Calculated properties

compound, space group, case, functional, remark, result
Th3GaIn2CsTe3(001) surface, #71, another cut, r2SCAN+rVV10, -, surface energy 0.42 J m⁻²
VCr2BO6(111) surface, #62, -, r²SCAN, -, surface energy 1.73 J m⁻²
Ti2HfNaN4, #166, -, r²SCAN, -, V/N 11.0 A^3/atom
Al4ThC4(120) surface, #87, -, r2SCAN+rVV10, -, surface energy 1.87 J m⁻²
Sn4Ga5Ti15, #46, -, r²SCAN, the magnetic order is undecided, site magnetic moment (max.) 0.72 μB; volume magnetization μ_0M 0.00 T; absolute DOS spin polarization at E_F 0.00 %; E(lowest non-FM order) − E(FM) -4 meV per magnetic atom
K2SnO2, P-1, F on O's site, "r2SCAN, against HSE06's band edges", -, "depth of the impurity donor level below the bottom of the conduction band 1.06 eV; ionization energy of the deepest defect level, measured from the nearer band edge 1.06 eV"
AlCuSi2P4, #82, -, HSE06+D3, -, "calculated smallest direct band-gap energy E_g,dir 1.61 eV; mass density 3.14 g/cm3; formation energy with respect to competing phases -10 meV atom⁻¹"
Ta4O9, #15, -, HSE06, -, V/N 11.9 A^3/atom
Bi4Pb3Pd3(103) surface, #69, -, r2SCAN+rVV10, -, WF 4.03 eV
V3Al2O8, #96, -, r²SCAN, -, ΔE_f -2.85 eV atom⁻¹
gallium tantalate, #109, -, PBE0, -, "calculated smallest direct band-gap energy E_g,dir 4.84 eV; mass density 8.04 g/cm3; formation energy with respect to competing phases 44 meV atom⁻¹"
ScAuMgO3, #160, -, HSE06, -, "calculated smallest direct band-gap energy E_g,dir 3.25 eV; calculated band gap with SOC 2.98 eV"
OsNiSr4O8(010) surface, #65, slab: large, RPBE, -, DFT-RPBE adsorption energy E_ads of H -1.58 eV
cesium monosilicide, #88, -, r2SCAN+rVV10, -, ΔE_f -0.12 eV atom⁻¹
SnMgRb2O4, #82, -, "derived from HSE06, and from the study of self-trapping (r2SCAN, with the carrier's self-interaction removed), with any spin-orbit correction", -, calculated separation of the self-trapped hole level from the CBM (any SOC correction included in the gap) 2.51 eV
Ru3GeSi2(001) surface, #51, -, RPBE, "on (001), O next to Ge, H to Ru", RPBE energy barrier for dissociative chemisorption of H2O(g) 1.16 eV; RPBE transition-state energy for H2O dissociation 1.16 eV; RPBE energy of H2O fragments coadsorbed on neighboring sites 0.41 eV
CoNiO2(10-1) surface, #12, -, r²SCAN, -, surface energy 1.24 J m⁻²
Ca7H12F2, #12, -, r²SCAN, -, compression modulus 51 GPa
GaCl2F, #40, -, r2SCAN+rVV10, -, total magnetic moment per atom 0.00 μB per atom
Cs3CuU4V4O24, P1, -, r²SCAN, -, mass density 5.29 g/cm3; cohesive energy (E_coh) 6.01 eV atom⁻¹
Ga9As8N, #1, -, HSE06, -, V/N 21.3 A^3/atom
SnNi3Sb, #187, -, r²SCAN, -, calculated VBM–CBM gap 0.00 eV
WMoP2N2, Pmc21, (001) surface, r²SCAN, may be polar, surface energy 2.06 J m⁻²
GaAlSe2S, P-3m1, -, r2SCAN+rVV10, -, ΔE_f -0.87 eV atom⁻¹